DFT results

DFT (r2SCAN) run on ScPt4Al (No. 123), element: Al finished: V_zz(Al) = -0.58 10²¹ V/m², field-gradient asymmetry (V_xx − V_yy)/V_zz at the Al nucleus = 0.00, ²⁷Al quadrupolar coupling constant = 2.06 MHz, ²⁷Al NQR frequency (±3/2 ↔ ±5/2) = 0.62 MHz
DFT (r2SCAN) run on Mn3Al10 (P63/mmc), element: Al finished: V_zz(Al) = -4.03 10²¹ V/m², field-gradient asymmetry (V_xx − V_yy)/V_zz at the Al nucleus = 0.00, ²⁷Al quadrupolar coupling constant = 14.28 MHz, ²⁷Al NQR frequency (±3/2 ↔ ±5/2) = 4.28 MHz